Computed values

Calculations on intermetallic Ag₅Au₃Al₆ (space group Amm2) with mBEEF (remark: doubtful: it includes the strain energy of another functional's geometry) yield an energy of mixing from Au4Al3 and Ag4Al3 in the I4/mmm structure of -5.346 meV/atom.